LAK on r2SCAN geometries gives an O atom (bonded to 3 In and 1 Ga; 3.83 Å from the defect) at an O vacancy (charge 0; the missing O was bonded to 2 Ga and 1 Zn; nearest metals Ga at 1.4 Å, Ga at 1.6 Å, Zn at 2.2 Å, Ga at 3.3 Å and In at 3.3 Å) in amorphous InGaZnO4 of low density (5.24 g/cm³) (remark: such values missed their lab check; a learned potential made the glass) a quadrupole coupling C_Q of ¹⁷O of -2.47 MHz.